Compound & Space group & Case & Functional & Remark & Result \\
\hline
a-Si:H (10% H, H$_{12}$Si$_{108}$ cell) & - & reaction Si-H + CH3OH → Si-OCH3 + H2 of one molecule with one Si-H bond, mean value for 3 representative bonds & r2SCAN+rVV10 & this method missed its lab check on reaction energies; a learned potential made the glass; some cells of the glass have a lower form & energy change on reaction (starting from the free gas and the empty glass, by-product lost to the gas phase, negative if energetically favoured) -0.02 eV \\
HfSiO4 & I41/amd & Ta migration by the interstitial mechanism, path: the lowest for long-range travel along one line, charge +2 & r2SCAN meta-GGA & a rival form or path lies close; the supercell may bias an open shell's anisotropy; not checked against measurements & energy barrier to migration with the cell volume changed hydrostatically by -1.5% 0.273 eV; energy barrier to migration with the cell volume changed hydrostatically by +1.5% 0.228 eV; migration barrier E$_m$ (ε$_{biaxial}$ = -2%, (001) plane) 0.463 eV; activation energy for migration in the most favorable orientation, uniaxially stressed along [100] to -1% strain 0.401 eV; activation energy for migration in the most favorable orientation, uniaxially stressed along [100] to +1% strain 0.279 eV \\